With r2SCAN+U, we obtain for orthorhombic NaFe4In2SbO12 [Pmma] an energy relative to the most stable decomposition products of 42 meV per atom. With r2SCAN+U, we obtain for monoclinic Zn2Ni2O5 [Cm] an energy relative to the most stable decomposition products of 56 meV per atom and a total density of states (TDOS) at EF of 0.11 per eV per atom. With r2SCAN+rVV10, we obtain for rhombohedral GdIBr [R3m] an energy relative to the most stable decomposition products of 12 meV per atom. With r2SCAN+U, we obtain for orthorhombic NiFe2O4 [Ima2] an energy relative to the most stable decomposition products of 24 meV per atom. Calculations on orthorhombic CaMgRe2O6 [Pmc21] with DFT-HSE06 (remark: with spin-orbit coupling) yield an energy relative to the most stable decomposition products of 93 meV per atom. Calculations on In2AlAsP2 [P2] with r2SCAN+rVV10 yield an energy relative to the most stable decomposition products of 18 meV per atom. Calculations on monoclinic La3Zr5Ta2 [Pm] with DFT-r2SCAN yield an energy relative to the most stable decomposition products of 40 meV per atom and a total density of states (TDOS) at EF of 0.90 per eV per atom. With DFT-r2SCAN, we obtain for Fe2Al5Ge3 [P3m1] an energy relative to the most stable decomposition products of 49 meV per atom and a total density of states (TDOS) at EF of 0.26 per eV per atom.